ZnIn2Te4 (I-42m) / r2SCAN+rVV10 with independent particles and r2SCAN+rVV10's gap, where absorption reaches 1 per μm / photon energy at which absorption reaches 1 per μm: 1.23 eV
RbNaO (P4/nmm, tetragonal) / r2SCAN+rVV10 with independent particles and HSE06's gap, where absorption reaches 1 per μm (remark: by direct transitions alone, 0.14 eV above the indirect gap) / photon energy at which absorption reaches 1 per μm: 3.96 eV